Simulation summary

Ta3Te2 in I4/mmm, No. 139 / LDA / shear modulus: 32 GPa / Young's modulus: 82 GPa
YAg3Cl6 in R-3, No. 148 / r2SCAN / average volume per atom: 25.3 A^3/atom
Ti3SnO8 in P2 / DD-r2SCANH with spin-orbit coupling / Eg^dir − Eg (DD-r2SCANH): 0.16 eV
SrPtGa in Pnma, No. 62 / r2SCAN / mass density: 8.91 g cm⁻³ / energy relative to competing phases: 49 meV per atom / cohesive energy: 4.30 eV/atom / DOS at EF: 0.77 per eV per atom
Sr3Ag2Au3 in Cmcm, No. 63 / r2SCAN+rVV10 / magnetization M: 0.00 μ_B/atom
CaCuSi2 in P2_1/m, No. 11, (100)-oriented surface / r2SCAN / fluorine adsorption energy calculated with the r²SCAN functional: -2.595 eV
SrIn3 in P6_3/mmc, No. 194 / r2SCAN / magnetization M: 0.00 μ_B/atom
Nb5Pd2 in I4/mmm / r2SCAN+rVV10 / mass density: 9.46 g cm⁻³ / energy relative to competing phases: 21 meV per atom / cohesive energy: 6.30 eV/atom / DOS at EF: 0.87 per eV per atom
chalcopyrite AgAlTe2, (110)-oriented surface / r2SCAN / ionisation energy: 5.62 eV
Mg4CdTe5 in I-4, gap: HSE06, wavelength: 589, thickness: 500 / r2SCAN / computed Kane parameter Ep for the transition across the lowest direct bandgap: 12.28 eV
Ga2Ti5N3 in R-3m, No. 166 / r2SCAN / mass density: 5.73 g cm⁻³ / energy relative to competing phases: 13 meV per atom / cohesive energy: 5.78 eV/atom / DOS at EF: 0.57 per eV per atom
ordered In0.5Al0.5N in Pna2_1, No. 33, nickel-on-indium substitution (Ni(In)) / r2SCAN, against HSE06's band edges / donor ionisation energy (EC − ED): 2.25 eV / acceptor charge transition level referenced to the VBM: 2.17 eV / min(ET − EV, EC − ET) for the deepest defect level: 0.61 eV